Simulation summary

With HSE06, we obtain for CaK2O4Ti (space group Pmn21) a calculated bandgap of 5.03 eV.
With r2SCAN+rVV10, we obtain for BrScTe (space group Pmmn) a calculated bandgap of 0.80 eV.
With HSE06, we obtain for I4In2NaTl (space group P2/m) a calculated bandgap of 1.90 eV.
With r²SCAN, we obtain for CoDy3GaS7 (space group P63) (remark: 4f levels left out) a calculated bandgap of 0.66 eV.
With r²SCAN, we obtain for Ag4BaSn (space group F-43m) a calculated bandgap of 0.00 eV.
With HSE06, we obtain for C4H10ClNO3 (space group P21) a calculated bandgap of 6.81 eV.
Calculations on As2LaMgNi2 (space group P-3m1) with r²SCAN yield a calculated bandgap of 0.00 eV.
Calculations on PoSe3Si2 (space group Cm) with r2SCAN+rVV10 yield a calculated bandgap of 1.24 eV.